Simulation summary

compound	system	theory	remark	C 1s core-level binding energy relative to E_F (calibrated against one experimental peak) [eV]
bare θ-TaN(0001), ending in Ta	C atom (in C4H12NSi; bonded to 3 H and Si) of reacted SiMe3(NMe2) (split into C4H12NSi (on Ta), CH2 (on Ta) and H (on Ta)), adsorption density 1.12 nm⁻²	r2SCAN ΔSCF on r2SCAN+rVV10 geometries	its lab check passed, but had no case like this; the surface is metastable, as it has a lower form; other products may be lower	284.03